Simulation summary

1. AgPd2Ca3 (P4/mmm): PET-OMat-S (machine-learned potential) lowest ω_opt(Γ) (< 0 if imaginary) 59.32 cm⁻¹
2. WNbTa2C2 (P3m1): PET-OMat-S (machine-learned potential) lowest ω_opt(Γ) (< 0 if imaginary) 55.67 cm⁻¹
3. Cu4Ni2Y (I4/mmm): DFT (PBEsol) lowest ω_opt(Γ) (< 0 if imaginary) 107.5 cm⁻¹
4. HfBa2Se4 (I4/mmm): PET-OMAD-S (machine-learned potential) lowest ω_opt(Γ) (< 0 if imaginary) 31.66 cm⁻¹
5. Zn4Sc2MgCa (R-3m): DFT (PBEsol) lowest ω_opt(Γ) (< 0 if imaginary) 81.46 cm⁻¹
6. BiIn5 (R32): DFT (PBEsol) lowest ω_opt(Γ) (< 0 if imaginary) 17.43 cm⁻¹
7. RuCrMo2N4 (P-3m1): r2SCAN meta-GGA lowest ω_opt(Γ) (< 0 if imaginary) 79.69 cm⁻¹
8. Sc6AsS5 (C2/m): DFT (PBEsol) lowest ω_opt(Γ) (< 0 if imaginary) 117.0 cm⁻¹
9. Al2InNP2 (Imm2): SevenNet-0 (machine-learned potential) lowest ω_opt(Γ) (< 0 if imaginary) 98.68 cm⁻¹
10. FeCoPt4Ni2 (I4/mmm): DFT (PBEsol) lowest ω_opt(Γ) (< 0 if imaginary) 84.69 cm⁻¹
11. RbKAu2 (Amm2): DFT (PBEsol) lowest ω_opt(Γ) (< 0 if imaginary) 48.90 cm⁻¹
12. SrAu3Sn2 (C2/m): DFT (PBEsol) lowest ω_opt(Γ) (< 0 if imaginary) 26.46 cm⁻¹
13. BiCuTlCl6 (C2): DFT (PBEsol) lowest ω_opt(Γ) (< 0 if imaginary) 20.07 cm⁻¹
14. Ga4InP2Sb3 (R3m): MACE-MPA-0 (machine-learned potential) lowest ω_opt(Γ) (< 0 if imaginary) 32.85 cm⁻¹
15. ZrTa8Nb2 (C2/m): PET-MAD-S 1.6 (machine-learned potential) lowest ω_opt(Γ) (< 0 if imaginary) 55.72 cm⁻¹
16. GaIn2Mg5 (I4/mmm): PET-OMAD-S (machine-learned potential) lowest ω_opt(Γ) (< 0 if imaginary) 67.02 cm⁻¹